Crystal, Space group, Method, Calculated band gap [eV], measured
CaGeF6, P42/mcm, DD-r²SCANH with spin-orbit coupling, 12.30, -
K3Na3Lu8O15, P3m1, r²SCANh, 3.76, -
Li4Pt3O8, C2/m, G0W0 with spin-orbit coupling, 3.12, -
NaBa2IO6, P21, PBE, 2.46, -
CuTe2Cl, P21212, HSE06, 1.57, "CuTe2Cl (P21/c): optical gap 1.2 eV (single crystal, 298 K, spectral reflectance)"
CsCd4As3, P4/mmm, HSE06, 0.83, -
Li3Ni2O2F3, I4/mmm, B3LYP, 4.46, -
PdCl2, C2/m, G0W0 with spin-orbit coupling, 2.54, -